DFT results

Q: What does HSE06+D3(BJ) give for an As-for-S substitution (site 1 of 4) in ordered MoSSe0.75Te0.25 (P1) (1/8 substitution)?
A: The calculated gap between the highest occupied and lowest unoccupied levels is 0.000 eV.

Q: What does HSE06 give for Pb substituting for In (site 3 of 6) in In6AlAs4Sb3 (Cm) (1 in 18)?
A: The calculated gap between the highest occupied and lowest unoccupied levels is 0.000 eV.

Task: estimate the optPBE-vdW result for a Ge-for-B substitution in Ba4B2N4O (Cmce) (1/8 substitution).
Answer: calculated gap between the highest occupied and lowest unoccupied levels 0.562 eV

Task: estimate the HSE06 result for a neutral missing N atom (site 3 of 6) in ordered Sc0.5In0.375Al0.125N (Pmm2) (32-site supercell).
Answer: calculated gap between the highest occupied and lowest unoccupied levels 0.000 eV

Task: estimate the mBEEF result for a neutral Se antisite on the W site (next to 3 S and 3 Se) in ordered WS0.5SeTe0.5 (P3m1) (24-site supercell) (remark: doubtful: the k-points may have missed a band edge, or a crossing of bands).
Answer: calculated gap between the highest occupied and lowest unoccupied levels 0.268 eV

Q: What does HSE06 give for a Mn-for-Zn substitution in ordered Mg0.5Zn0.5O (I-42d) (+0.75% (001) epitaxial strain, dopant fraction 1/8)?
A: The calculated gap between the highest occupied and lowest unoccupied levels is 2.429 eV, the total spin moment per cell is 5 μ_B and the maximum local spin moment is 4.467 μ_B.

Q: What does TPSSh give for ordered In0.625Al0.375As0.5Sb0.5 (R3m)?
A: The calculated gap between the highest occupied and lowest unoccupied levels is 0.137 eV.

Task: estimate the HSE06 result for a neutral missing Sb atom (site 1 of 3) in InAl5P3Sb3 (P3m1) (48-site supercell) (remark: doubtful: the moment doesn't fit the electron count, so bands are partly filled on this k-mesh).
Answer: calculated gap between the highest occupied and lowest unoccupied levels 0.000 eV, total spin moment per cell 0.500 μ_B and maximum local spin moment 0.060 μ_B